Compound & Symmetry & Method & Result \\
\hline
Ba4SrInGa5 & P-6m2 & DFT-r2SCAN & states at the Fermi level 0.45 per eV per atom \\
orthorhombic TaSe5 & Cmcm, #63 & r²SCAN+rVV10 & field gradient Vzz (Ta) 6.30 ×10²¹ V/m²; field gradient's asymmetry (Ta) 0.86; quadrupole coupling size (Ta) 483 MHz; highest NQR line (Ta) 95.1 MHz \\
hexagonal MnNiGe & P-62m, #189 & DFT-r2SCAN & states at the Fermi level per eV per atom of its element (Mn 3d) 0.48; states at the Fermi level per eV per atom of its element (Ni 3d) 0.53; states at the Fermi level per eV per atom of its element (Ge 4s) 0.032; states at the Fermi level per eV per atom of its element (Ge 4p) 0.32 \\
orthorhombic YScCr2B8 & Pmc2_1, #26 & DFT-r2SCAN & elastic constant (C44) 244 GPa; elastic constant (C55) 206 GPa; elastic constant (C66) 206 GPa \\
orthorhombic CoZn5 & Cmmm, #65 & DFT-r2SCAN & field gradient Vzz (Co) 7.58 ×10²¹ V/m²; field gradient's asymmetry (Co) 0.27; quadrupole coupling size (Co) 77.0 MHz; highest NQR line (Co) 16.4 MHz \\
trigonal Ca10(O2)(PO4)6 & P-3, #147 & DFT-HSE06 & calculated least direct gap 5.10 eV; calculated band gap with spin-orbit coupling 5.08 eV \\
Ti8Ni3Ru & P4/mmm & DFT-r2SCAN & states at the Fermi level 0.74 per eV per atom \\
sinhalite (MgAlBO4) & - & DFT-r2SCAN & gap slope with pressure 64.9 meV/GPa; calculated gap slope with log volume -11.4 eV; calculated least direct gap slope with log volume -9.40 eV; hydrostatic bulk modulus 176 GPa \\